First-principles data

Na2PtS2 [Immm], (010) surface, 6.6 Å film / rev-vdW-DF2 (remark: doubtful: it includes the strain energy of another functional's geometry) / surface energy γ: 0.42 J/m^2
Zr5GaSn2 [I4/mcm], (100) surface, 11.1 Å film / r²SCAN / surface energy γ: 1.66 J/m^2
(10-10) RhCo<sub>2</sub>NiAl<sub>4</sub> surface [R-3m], 3.5 Å film / HSE06 (remark: doubtful: it includes the strain energy of another functional's geometry) / surface energy γ: 2.33 J/m^2
(1 1 0) HfRhPdSn surface [F-43m], 4.6 Å film / LDA (remark: doubtful: it includes the strain energy of another functional's geometry) / surface energy γ: 1.63 J/m^2